Crystal, System, Theory, Remark, Transition level above valence band of amorphous InGaZnO4 (-1/-2) [eV]
Zn_Si point defect close to the interface of amorphous SiO2 on amorphous InGaZnO4, "5.3 Å into the amorphous SiO2 from interface 1, at a site bonded to 4 O", r²SCAN, one site in one model; one charge is only metastable; the same calculation in HSE06 missed its lab check, 1.94